r²SCAN gives a (110)-cut slab of HfCd (about 9 Å thick ({100} on the underlying cubic axes), with Li for the outermost Cd) a density of electronic states g(E) within roughly 0.2 eV on either side of the Fermi level of 0.943 states/eV per atom. PBEsol+D3 predicts that a two-dimensional (2D) nanosheet of BiSbS3 (Cm, #8) (1 layer) has an E_vac − E_VBM of 6.07 eV. GGA-PBEsol predicts that a neutral Pt-on-Cu antisite in PtCuAl4 (P4/mmm) (24-atom cell) has an average outward relaxation of the first-neighbor shell around the defect of 0.036 Å and a largest atomic shift in the host crystal of 0.036 Å. GGA-PBEsol gives a (101) slab of Zr2Au (I4/mmm, #139) (12.6 Å film) an E_vac − EF of 3.40 eV.